Simulation summary

Compound & Space group & System & Functional & Remark & Result \\
\hline
ReSTe & P3m1 & - & PBE+D3(BJ) & - & density of states within about 0.4 eV of the Fermi level 0.708 states/eV per atom \\
In & R-3m & - & DFT (LDA) & doubtful & density of states within about 0.4 eV of the Fermi level 0.454 states/eV per atom \\
AlNbTiC & P3̄m1 & P3̄m1 ordering, 0% unlike pairs & DFT-PBEsol & - & density of states within about 0.4 eV of the Fermi level 0.344 states/eV per atom \\
Ta₂Hf₃S₆Se₄ & P3m1 & +2.4% (0001) biaxial strain, out-of-plane dimension fixed & PBE+D3(BJ) & - & density of states within about 0.4 eV of the Fermi level 0.311 states/eV per atom; energy relative to the unstrained cell 12.12 meV/atom; mean in-plane stress, positive in tension 3.788 GPa \\
MoZrHfN₃ & P3m1 & - & PBE+D3(BJ)-ATM+SOC & - & density of states within about 0.4 eV of the Fermi level 0.325 states/eV per atom \\
ordered Ta₀.₅Nb₀.₅P & P6̄ & - & RPBE & - & density of states within about 0.4 eV of the Fermi level 0.426 states/eV per atom \\
V₅HfN₆ & P6̄m2 & - & DFT-PBE & - & density of states within about 0.4 eV of the Fermi level 0.410 states/eV per atom \\
BaMoP2O8 & C2/m & -1% biaxial strain in the (001) plane & DFT (LDA) & doubtful & density of states within about 0.4 eV of the Fermi level 0.256 states/eV per atom; spin polarisation near the Fermi level 92.56 % \\
NbIr₂TiO₈ & Cmmm & cell parameters taken from TiV₂NbO₈ & DFT-r2SCAN & - & density of states within about 0.4 eV of the Fermi level 0.346 states/eV per atom \\
WSbO₅ & Pnma & - & DFT-r2SCAN & - & density of states within about 0.4 eV of the Fermi level 0.222 states/eV per atom \\
Fe9PtNi2 & P4/mmm & - & DFT-PBE & - & density of states within about 0.4 eV of the Fermi level 0.908 states/eV per atom; spin polarisation near the Fermi level -51.59 %; largest spin moment on one atom 2.770 μB \\
Al₈Co₃Ru₅ & Pmmm & +2.25% shear, axes [010] and [001] & optB88-vdW & - & density of states within about 0.4 eV of the Fermi level 0.592 states/eV per atom \\
Sn₂SiGe₃ & Cm & +1% [010] uniaxial strain & MS2 & - & density of states within about 0.4 eV of the Fermi level 0.083 states/eV per atom \\
Cu₉TiPt₂ & P4/mmm & cell parameters taken from Pt₂NiCu₉ & optB86b-vdW & - & density of states within about 0.4 eV of the Fermi level 0.594 states/eV per atom \\
Sn₂Cu₁₂SiGe & Fmm2 & - & DFT-PBE & - & density of states within about 0.4 eV of the Fermi level 0.261 states/eV per atom \\
W₂Ta₂Se₇Te & P1 & +2.4% [001] uniaxial strain, lateral dimensions fixed & revTPSS & doubtful & density of states within about 0.4 eV of the Fermi level 0.476 states/eV per atom \\
monoclinic Nb6C5 & C2/m & - & DFT-PBE & - & density of states within about 0.4 eV of the Fermi level 0.354 states/eV per atom \\
TiW3Al2C2 & P-6m2 & - & AM05 & - & density of states within about 0.4 eV of the Fermi level 0.537 states/eV per atom \\
ReW₃S₄Te₄ & Pm & - & PBE+D3(BJ) & - & density of states within about 0.4 eV of the Fermi level 0.364 states/eV per atom \\
WS3 & P6/mmm & at 4 GPa & DFT-PBEsol & - & density of states within about 0.4 eV of the Fermi level 0.524 states/eV per atom \\
Co₃Ta & R3̄m & at a pressure of 15 GPa & DFT-PBE & - & density of states within about 0.4 eV of the Fermi level 0.955 states/eV per atom \\
Ti₆CrC₄Si & P6̄m2 & - & DFT-PBE & - & density of states within about 0.4 eV of the Fermi level 0.428 states/eV per atom; spin polarisation near the Fermi level 4.03 %; largest spin moment on one atom 2.486 μB \\
copper(II) gallate & Fd3̄m & cell parameters taken from CuRh₂O₄ & DFT (LDA) & - & density of states within about 0.4 eV of the Fermi level 0.509 states/eV per atom; spin polarisation near the Fermi level -56.99 %; largest spin moment on one atom 0.535 μB \\
W₃TaS₈ & Pmm2 & biaxial ε∥ = -1%, (010) plane & rev-vdW-DF2 & - & density of states within about 0.4 eV of the Fermi level 0.271 states/eV per atom; energy relative to the unstrained cell 3.534 meV/atom; mean in-plane stress, positive in tension -2.969 GPa \\